First-principles data

* tetragonal TmHgO(102) surface in P4/nmm, #129: DFT-r2SCAN surface energy σ 0.9 J m⁻²
* GdCuO2 in R-3m: r2SCAN+U calculated minimum direct band gap 3.33 eV
* cubic SrSm2O4 in Fd-3m, #227: DFT-HSE06 (remark: 4f levels left out) calculated energy gap 5.0 eV
* wolframite-type ScTaO4 in P2/c, #13: DFT-HSE06 formation energy per atom -3.3 eV per atom
* monoclinic Pt6Si5 in P2_1/m, #11: DFT-r2SCAN mean imaginary relative permittivity ε″ due to interband transitions in the 800–2500 nm range 20.7, ⟨σ_abs⟩/V over the 700–1350 nm band for a small sphere in H₂O 4.2 μm² per μm³, ⟨σ_abs⟩/V over the 400–700 nm band for a small sphere in H₂O 10.9 μm² per μm³
* Mo7Tc in P4/mmm, (113) surface: DFT-r2SCAN surface energy σ 3.2 J m⁻²
* orthorhombic SrSCl in Immm, #71: Boltzmann equation in r2SCAN+U coherence fraction κ_C/κ_L at 300 K (r2SCAN+U, BTE) 3.90 %, ratio of κ_ph along the most conductive direction to that along the least conductive (300 K, Boltzmann equation, r²SCAN+U) 2.10, lowest directional κ_L at 300 K (r2SCAN+U, phonon BTE) 2.58 W/mK, mean fractional linewidth ⟨Γ/ω⟩ at T = 300 K from the r2SCAN+U phonon Boltzmann equation 2.60 %, average lattice thermal conductivity at 300 K from the Boltzmann transport equation with r2SCAN+U 3.60 W/mK
* orthorhombic BaCr2O4 in Pmmn, #59: r2SCAN+DMFT at 600 K with no U on the anions, paramagnetic, at long wavelengths long-wavelength refractive index from DMFT 2.186
* MnPtF6 in R-3: DFT-r2SCAN maximum atomic magnetic moment μ_max 4.07 Bohr magnetons, J_s 0.00 T, min(E_non-FM) − E_FM -14 meV per magnetic atom
* tetragonal ScHf2Sb in P4_2/mmc, #131: DFT-PBEsol formation energy per atom -0.4 eV per atom
* triclinic Ni3ZnSi2 in P1, #1: DFT-r2SCAN intermediate-to-maximum principal plasma frequency ratio 0.97, solar absorptance α_s (flat surface) 46 %, visible light transmittance of a film 10 nm thick 21 %, plasmonic quality factor −ε_1/ε_2 at 633 nm 0.00, R(633 nm) 54 %, reflectance contrast between polarisations at 633 nm 2 points
* Ti2ZnN in Cmcm: DFT-r2SCAN volumetric mass density 5.78 g cm⁻³, E_hull (compound itself excluded from the hull) -8 meV atom⁻¹, cohesive energy 5.08 eV per atom, N(E_F) 0.52 per eV per atom
* monoclinic BiSe2 in C2/m, #12: strained cells' levels (r2SCAN, without spin-orbit coupling) hole deformation potential 2.1 eV
* monoclinic MgSb4Se7 in C2/m, #12: r2SCAN+rVV10 volumetric mass density 5.47 g cm⁻³, E_hull (compound itself excluded from the hull) 12 meV atom⁻¹, cohesive energy 3.12 eV per atom
* half-Heusler HoPtBi: DFT-r2SCAN volumetric mass density 12.75 g cm⁻³, E_hull (compound itself excluded from the hull) -186 meV atom⁻¹, N(E_F) 0.02 per eV per atom
* monoclinic Th3IrSe2 in C2/m, #12: DFT-r2SCAN volumetric mass density 10.52 g cm⁻³, E_hull (compound itself excluded from the hull) -14 meV atom⁻¹, cohesive energy 6.59 eV per atom, N(E_F) 0.46 per eV per atom
* Ni14GaSi in P4/mmm: DFT-r2SCAN volumetric mass density 8.95 g cm⁻³, E_hull (compound itself excluded from the hull) 31 meV atom⁻¹, cohesive energy 4.69 eV per atom, N(E_F) 1.17 per eV per atom
* rhombohedral In2TeSe in R3m, #160: r2SCAN+rVV10 bulk modulus B 26 GPa
* LiTaO3 in R-3c: B3LYP magnetic moment 0.0 μ_B/atom
* monoclinic LiFeSi in P2_1/m, #11: DFT-r2SCAN shear modulus of elasticity 43 GPa, Young's modulus (Y) 103 GPa
* tetragonal Sc4TiN5 in I4/mmm, #139: phonons alone in PBEsol, at 300 K electron mean free path λ (300 K) 11.3 nm
* tetragonal Tb2SeS in I4_1/amd, #141: DFT-r2SCAN bulk modulus B 94 GPa
* GaGeSe in R-3m: TASK calculated energy difference ΔE_g between the smallest direct and fundamental band gaps in TASK 0.00 eV
* RbCd4Bi3 in P4/mmm, (001) surface: DFT-r2SCAN surface energy σ 0.2 J m⁻²
* orthorhombic K2C2O4(001) surface in Pbam, #55: r2SCAN+rVV10 surface energy σ 0.5 J m⁻²
* orthorhombic Ti2GaGe3 in Amm2, #38: DFT-r2SCAN r2SCAN resistivity of a square wire of width 8 nm at 300 K 28.7 micro-ohm cm
* monoclinic CaYO2(O2) in Cm, #8: DFT-r2SCAN lowest zone-center optical phonon frequency 129 cm⁻¹
* tetragonal La2ZnO4 in P4_2/ncm, #138: DFT-HSE06 calculated energy gap 3.3 eV
* La3BiO7 in Cmcm: MPB, on r2SCAN with the gap of HSE06 shortest anomalous-dispersion wavelength λ_min of a waveguide 712 nm
* hexagonal BaAgP in P6_3/mmc, #194: derived from AMSET without the carriers' screening of phonons (r2SCAN's bands fitted to HSE06's, with spin-orbit coupling), and from the phonons' Boltzmann equation (r2SCAN+rVV10) peak n-type ZT at 600 K with the lattice thermal conductivity scaled from 300 K 0.357
* CuZn2GaTe4 in I-42m: r2SCAN+rVV10 lattice thermal conductivity along the a axis at 300 K from the Boltzmann transport equation with r2SCAN 13.11 W/mK, b-axis lattice thermal conductivity at 300 K from the Boltzmann transport equation with r2SCAN 13.11 W/mK, c-axis lattice thermal conductivity at 300 K from the Boltzmann transport equation with r2SCAN 12.98 W/mK, phonon mean free path at 50% cumulative lattice thermal conductivity at 300 K (BTE, r2SCAN) 188.6 nm, mean κ_lat at 300 K with no phonon–isotope scattering (r2SCAN phonon BTE) 13.40 W/mK, proportion of heat-carrying phonon scattering due to four-phonon interactions in an r2SCAN BTE calculation at 300 K 16.5 %
* hexagonal Ti4AlCO2 in P6_3/mmc, #194: DFT-r2SCAN volumetric mass density 4.76 g cm⁻³, E_hull (compound itself excluded from the hull) 60 meV atom⁻¹, cohesive energy 6.20 eV per atom, N(E_F) 0.54 per eV per atom